First-principles data

- bixbyite In2O3 (Ia-3), Ge on In's site next to interstitial F, charge +1, spin 1/2, on the In site with 6 O at a mean 2.18 Å, about C1 symmetry, nucleus: In with 6 O at 2.10 to 2.37 Å, 2.37 Å from the atom with the most spin: PBEsol on HSE06 geometries (remark: a lower, rearranged state exists; the isotropic part lacks core polarization) ¹¹⁵In isotropic hyperfine constant -47.8 MHz, ¹¹⁵In anisotropic HF coupling A_aniso (A∥ = A_iso + 2A_aniso) -1.50 MHz